| compound | space group | system | theory | remark | result |
|---|---|---|---|---|---|
| TaNbAsP | Cm | - | DFT (LDA) | - | density of states within about 0.4 eV of the Fermi energy 0.237 states/eV per atom |
| ZrTiMoCu | F-43m | neutral titanium-on-molybdenum antisite, 32-atom cell | DFT-r2SCAN | - | density of states within about 0.4 eV of the Fermi energy 0.786 states/eV per atom |
| FeGa4Al | I4/mcm | cadmium substituting for aluminum, 1 in 4 | TASK | - | density of states within about 0.4 eV of the Fermi energy 0.384 states/eV per atom; near-E_F spin polarization -31.26 %; net μ_spin per cell 6.952 μB; largest single-site spin moment (m_max) 2.098 μB |
| Co2AlSi2 | P-3m1 | zinc substituting for cobalt, 1 in 12 | DFT-PBEsol | - | density of states within about 0.4 eV of the Fermi energy 0.253 states/eV per atom |
| Mn4VFeAl2 | P4/mmm | - | WC | doubtful | density of states within about 0.4 eV of the Fermi energy 0.882 states/eV per atom; near-E_F spin polarization -31.91 %; largest single-site spin moment (m_max) 1.430 μB |
| La5Co2Te | Fmmm | - | DFT (LDA) | - | density of states within about 0.4 eV of the Fermi energy 1.031 states/eV per atom |
| MgSc2RuC | P4/mmm | - | DFT-PBEsol | - | density of states within about 0.4 eV of the Fermi energy 0.427 states/eV per atom |
| Sr2Zn2In5Ga | Amm2 | - | DFT (LDA) | - | density of states within about 0.4 eV of the Fermi energy 0.313 states/eV per atom |
| SnSi5C4Ge2 | Pm | neutral silicon vacancy defect (site 3 of 5), 24-atom cell | r²SCAN+SOC | - | density of states within about 0.4 eV of the Fermi energy 0.123 states/eV per atom |
| fcc Cu | - | - | DFT (LDA) | - | density of states within about 0.4 eV of the Fermi energy 0.288 states/eV per atom |
| MnAsSe | P2_1/c | - | DFT-HSE06 | - | density of states within about 0.4 eV of the Fermi energy 0.286 states/eV per atom; near-E_F spin polarization -13.73 %; largest single-site spin moment (m_max) 2.210 μB |
| Sr3Ti2RuO9 | Cmmm | - | DFT-HSE06 | - | density of states within about 0.4 eV of the Fermi energy 0.053 states/eV per atom; near-E_F spin polarization -99.99 %; largest single-site spin moment (m_max) 1.275 μB |
| Pd6Au5In | Immm | neutral palladium vacancy defect (next to 7 Au, 1 In and 4 Pd), 36-atom cell | DFT-r2SCAN | - | density of states within about 0.4 eV of the Fermi energy 0.407 states/eV per atom |
| MgRh2Al | P4/mmm | neutral aluminum-on-magnesium antisite, 32-atom cell | v2-sregTM | - | density of states within about 0.4 eV of the Fermi energy 0.281 states/eV per atom |
| Y6Sn3N2 | I4/mmm | - | DFT-HSE06 | - | density of states within about 0.4 eV of the Fermi energy 0.085 states/eV per atom |
| NbMoSeTe3 | P3m1 | - | DFT-PBEsol | - | density of states within about 0.4 eV of the Fermi energy 0.551 states/eV per atom; largest single-site spin moment (m_max) 0.000 μB |
| Mg3Zr4 | P6_3/m | tin substituting for magnesium, 1 in 12 | TM | - | density of states within about 0.4 eV of the Fermi energy 0.835 states/eV per atom |
| MnGa | R-3m | germanium substituting for gallium (site 1 of 3), 1 in 13 | DFT-HSE06 | - | density of states within about 0.4 eV of the Fermi energy 0.411 states/eV per atom; near-E_F spin polarization -53.46 %; net μ_spin per cell 43.87 μB; largest single-site spin moment (m_max) 3.692 μB |
| LaPd4Ga | Cmmm | - | r²SCAN+SOC | - | density of states within about 0.4 eV of the Fermi energy 0.333 states/eV per atom |
| TaTiMoPt | I4/mmm | - | HSEsol | - | density of states within about 0.4 eV of the Fermi energy 0.496 states/eV per atom; mixing enthalpy with respect to P4/mmm Ti2MoPt and P4/mmm Ta2MoPt -26.06 meV per atom |
| W3Ni2N | P4_132 | carbon substituting for nitrogen, 1 in 4 | DFT-PBEsol | - | density of states within about 0.4 eV of the Fermi energy 0.630 states/eV per atom |
| AlB2-type VB2 | P6/mmm | neutral boron vacancy defect, 24-atom cell | DFT-r2SCAN | - | density of states within about 0.4 eV of the Fermi energy 0.363 states/eV per atom |
| V2W6CN7 | P3m1 | - | DFT (LDA) | - | density of states within about 0.4 eV of the Fermi energy 0.439 states/eV per atom |
| InSnSb | P6_3mc | - | DFT (LDA) | - | density of states within about 0.4 eV of the Fermi energy 0.409 states/eV per atom |